First-principles data

Calculations on orthorhombic Mn5Rh6Zn (space group Immm, No. 71) with r²SCAN yield a field gradient Vzz (Zn) of -0.55 ×10²¹ V/m², a field gradient's asymmetry (Zn) of 0.53, a quadrupole coupling size (Zn) of 1.62 MHz and a highest NQR line (Zn) of 0.463 MHz.
With r²SCAN, we obtain for monoclinic CeTaO4Br (space group C2/m, No. 12) a hole mass (along c) of 0.41 m_e.
Calculations on tetragonal La3Cu2 (space group P4/mbm, No. 127) with r²SCAN yield an electrons per atom (filled shells, La 5d) of 2.4, a band centre from the Fermi level (filled shells, La 5d) of -1.40 eV, an electrons per atom (filled shells, La 4f) of 0.1, a band centre from the Fermi level (filled shells, La 4f) of -1.23 eV, an electrons per atom (filled shells, Cu 3d) of 9.7 and a band centre from the Fermi level (filled shells, Cu 3d) of -3.20 eV.
With r²SCAN, we obtain for tetragonal ZrMn4As2 (space group P42/mnm, No. 136) a calculated band gap of 0.00 eV.
With r²SCAN, we obtain for LaCo4Ga (space group P-6m2) an electrons per atom (filled shells, La 5d) of 2.5, a band centre from the Fermi level (filled shells, La 5d) of -2.71 eV, an electrons per atom (filled shells, La 4f) of 0.2, a band centre from the Fermi level (filled shells, La 4f) of -1.90 eV, an electrons per atom (filled shells, Co 3d) of 7.8 and a band centre from the Fermi level (filled shells, Co 3d) of -2.42 eV.
Calculations on cubic TiTa2W (space group Fm-3m, No. 225) with r²SCAN yield an interband ε2 (0.5 eV) of 108, an interband ε2 (0.75 eV) of 56, an interband ε2 (1 eV) of 26, an interband ε2 (1.25 eV) of 14, an interband ε2 (1.5 eV) of 11 and an interband ε2 (2 eV) of 11.
Calculations on Cs2Mg2BiSb (space group P4mm) with r²SCAN shifted to the HSE06 gap + spin-orbit coupling yield a refractive index at long wavelengths of 2.83, an electronic permittivity of 8.03, a refractive index at 589 nm of 3.49, a birefringence at long wavelengths of 0.149, a birefringence at 589 nm of 0.248 and an onset of direct absorption at 1 per μm of 1.41 eV.
With r²SCAN+rVV10, we obtain for rhombohedral NaTlIn2Br8 (space group R32, No. 155) an electrons per atom (filled shells, Tl 6s) of 2.0, a band centre from the valence band top (filled shells, Tl 6s) of -3.65 eV, an electrons per atom (filled shells, Tl 6p) of 0.6, an electrons per atom (filled shells, In 5s) of 0.9, a band centre from the valence band top (filled shells, In 5s) of -5.76 eV and an electrons per atom (filled shells, In 5p) of 1.5.
Calculations on tetragonal La2Co4InGe3 (space group P-4m2, No. 115) with r²SCAN yield a mean Bader basin volume (La) of 21.3 Å³, a mean Bader basin volume (Co) of 15.3 Å³, a mean Bader basin volume (In) of 20.4 Å³ and a mean Bader basin volume (Ge) of 19.9 Å³.
With r²SCAN, we obtain for Pd3Zn (space group P63/mmc) a mean Bader basin volume (Pd) of 15.7 Å³ and a mean Bader basin volume (Zn) of 11.2 Å³.
Calculations on monoclinic Li3TlU2Se6 (space group C2/m, No. 12) with r²SCAN+rVV10 yield a magnetic moment of 0.33 μB per atom.
With r²SCAN+rVV10, we obtain for orthorhombic Ag(NH3)2F·2NH3 (space group Pnna, No. 52) a hole mass (along a) of 0.50 m_e, a hole mass (along b) of 10 m_e and a hole mass (along c) of 21 m_e.